{"formula": "PdTl (201)", "sg": "P2_13, no. 198", "xc": "r2SCAN", "work function [eV]": 4.0}
{"formula": "B2BeMn5 (102)", "sg": "I4/mcm, no. 140", "xc": "r2SCAN", "work function [eV]": 4.5}
{"formula": "Al5Mn2 (11-20)", "sg": "P6_3/mmc, no. 194", "xc": "r2SCAN", "work function [eV]": 4.1}
{"formula": "alpha-PTa3 (110)", "xc": "r2SCAN", "work function [eV]": 3.5}
{"formula": "CoFeMn (110)", "sg": "I4mm, no. 107", "xc": "r2SCAN", "work function [eV]": 4.6}
{"formula": "V5B2As", "sg": "I4/mcm", "case": "(001) surface", "xc": "PBEsol", "work function [eV]": 4.5}
{"formula": "cubic FeO3Sr (110)", "xc": "r2SCAN", "work function [eV]": 5.8}
{"formula": "AsMgNi (210)", "sg": "Pnma, no. 62", "case": "no spin", "xc": "r2SCAN", "work function [eV]": 4.2}
{"formula": "C15 LaNi2 (100)", "case": "no spin", "xc": "r2SCAN", "work function [eV]": 2.8}
{"formula": "Mg2NiRh5Si2 (311)", "sg": "P4/mbm, no. 127", "xc": "PBEsol", "work function [eV]": 4.7}
{"formula": "BFeRe2 (10-12)", "sg": "P6_3/mmc, no. 194", "xc": "r2SCAN", "work function [eV]": 4.8}
{"formula": "CoMo (013)", "sg": "P2_1/m, no. 11", "xc": "r2SCAN", "work function [eV]": 4.7}
{"formula": "HRu3 (0001)", "sg": "P6_322, no. 182", "xc": "r2SCAN", "work function [eV]": 5.1}
{"formula": "AlFe2Ir4Mg (102)", "sg": "I4_1/amd, no. 141", "xc": "r2SCAN", "work function [eV]": 4.8}
{"formula": "S2ScZr (10-12)", "sg": "P6_3/mmc, no. 194", "xc": "r2SCAN+rVV10", "work function [eV]": 3.3}
{"formula": "Ta3W (015)", "sg": "Immm, no. 71", "xc": "r2SCAN", "work function [eV]": 4.1}
{"formula": "MnTe2 (100)", "sg": "Fd-3m, no. 227", "xc": "r2SCAN", "work function [eV]": 5.2}
{"formula": "AlFeMn2Ti2 (001)", "sg": "Cmcm, no. 63", "xc": "r2SCAN", "work function [eV]": 3.9}
{"formula": "HfNiSi (101)", "sg": "Pnma, no. 62", "case": "no spin", "xc": "r2SCAN", "work function [eV]": 3.8}
{"formula": "CeRu2Sm2 (11-2)", "sg": "C2/c, no. 15", "xc": "r2SCAN", "work function [eV]": 2.5}
{"formula": "MAB phase AlB2Mn2 (151)", "xc": "r2SCAN", "work function [eV]": 4.5}
{"formula": "PaMnCoSi2", "sg": "P4/nmm", "case": "(102) surface", "xc": "r2SCAN", "work function [eV]": 4.0}
{"formula": "Fe3Zn (311)", "sg": "Fm-3m, no. 225", "xc": "r2SCAN", "work function [eV]": 4.0}
{"formula": "Ba2Cu5O10 (11-2)", "sg": "P2/m, no. 10", "xc": "r2SCAN", "work function [eV]": 5.7}
{"formula": "CoRhSi (112)", "sg": "Pnma, no. 62", "xc": "r2SCAN", "work function [eV]": 4.7}
{"formula": "NV (10-11)", "sg": "P6_3/mmc, no. 194", "xc": "r2SCAN", "work function [eV]": 4.3, "experiment": "NV (Fm-3m): work function 3.56 eV"}
{"formula": "C3Hf4N2ReTa2 (10-12)", "sg": "P6_3/mmc, no. 194", "xc": "r2SCAN", "work function [eV]": 4.3}
{"formula": "CaNi2Si2", "sg": "I4/mmm", "case": "(001) surface, no spin", "xc": "r2SCAN", "work function [eV]": 2.3}
{"formula": "As3Sc4 (001)", "sg": "I4/mmm, no. 139", "xc": "r2SCAN+rVV10", "work function [eV]": 4.0}
{"formula": "CsInPt2 (11-2)", "sg": "C2/c, no. 15", "xc": "r2SCAN", "work function [eV]": 2.8}
{"formula": "Ag2BaBi2Sr (031)", "sg": "Pnnm, no. 58", "xc": "r2SCAN+rVV10", "work function [eV]": 3.5}
{"formula": "BiNb6W (110)", "sg": "I4/mmm, no. 139", "xc": "r2SCAN", "work function [eV]": 3.9}